compound	symmetry	system	theory	remark	result
intermetallic Rb₂Au₃Tl	#51	-	r2SCAN+SOC	The undoped crystal's own electrons and holes change the coefficient by 10 μV/K or more up to 10²⁰ per cm³ at 300 K, up to 10²⁰ at 600 K and up to 10²¹ at 900 K, and the second set's often at heavier doping and lower temperature too. Those values, of which some even have their sign reversed, hang on the overlap, and on giving electrons and holes the same relaxation time. r2SCAN can close a real gap. HSE06 gives these bands no gap	undoped c-axis Seebeck coefficient at 300 K -9 μV/K; undoped c-axis Seebeck coefficient at 600 K -26 μV/K; undoped c-axis Seebeck coefficient at 900 K -43 μV/K
lithium triniobate	#15	-	DFT-HSE06	-	ε_∞ 4.83; optical index n 2.20; birefringence Δn 0.143; electronic zero-frequency reflectivity R(0) 0.140; high-frequency polarizability α_∞ 18.5 Å³ per formula unit
davidlloydite (Zn₃(AsO₄)₂·4H₂O)	-	-	DFT-r2SCAN	-	isochoric specific heat capacity (298 K) 0.674 J g⁻¹ K⁻¹
scheelite-type praseodymium arsenate	-	-	DFT-r2SCAN	-	cell volume per atom 13 Å³ per atom
KNiH₉C₂O₁₀	#2	-	r2SCAN+U	has imaginary modes; without LO-TO splitting	maximum zone-center phonon frequency (no LO-TO splitting) 3530 cm-1
Na₄MgSi₂Se₆	#5	-	DFT-r2SCAN	-	highest longitudinal piezoelectric constant e 0.05 C m⁻²; maximum longitudinal piezoelectric strain coefficient 1.6 pC/N; largest shear component of the piezoelectric strain tensor 3.6 pC/N; magnitude of the piezoelectric charge constant under hydrostatic pressure 0.3 pC/N; maximum longitudinal piezoelectric voltage coefficient 17.3 mV m/N; highest electromechanical coupling constant K² (thickness mode) 0.1 %
AgGaCr4Se8	F-43m	at 300 K	DFT-r2SCAN	-	cubic-to-harmonic force ratio in percent at classical thermal displacements 17; percent of heat-carrying phonon scattering due to four-phonon processes 6; wave-like tunneling share of κ_L in percent 4
NaCl-type lanthanum monoselenide	-	-	DFT-r2SCAN	-	energy below which phonons contribute half of the electrical resistivity at 77 K 9.9 meV